Calculated properties

GaIn4As2Sb3 in I-4m2 (ε_[100] = +3%, uniaxial) was studied in r²SCAN, where its c lattice constant equals 30.82 Å, its density equals 5.489 g/cm^3, its mean NN distance equals 2.713 Å, its distance from gallium to the closest atom in its first coordination shell equals 2.558 Å, its largest Ga–ligand distance in the first coordination shell equals 2.596 Å and its average Poisson strain equals -0.838 %.
DyCuNiGe2 in I-4m2 (ε_[100] = -4.5%, uniaxial) was studied in PBEsol, where its c lattice constant equals 10.21 Å, its density equals 9.072 g/cm^3, its mean NN distance equals 2.490 Å, its distance from dysprosium to the closest atom in its first coordination shell equals 3.037 Å, its largest Dy–ligand distance in the first coordination shell equals 3.303 Å and its average Poisson strain equals 1.394 %.
NiAs-type MgTe (ε_[1-100] = -0.5%, uniaxial) was studied in HSE06, where its c lattice constant equals 6.836 Å, its density equals 4.854 g/cm^3, its mean NN distance equals 2.956 Å, its distance from magnesium to the closest atom in its first coordination shell equals 2.956 Å, its largest Mg–ligand distance in the first coordination shell equals 2.965 Å and its average Poisson strain equals 0.146 %. Measurements on unstrained MgTe (wurtzite, P63mc) find a density of 3.85 g/cm³.
Within r²SCAN, Pb2NbO4 in I4/mmm (remark: doubtful) is found to have a c lattice constant of 13.19 Å.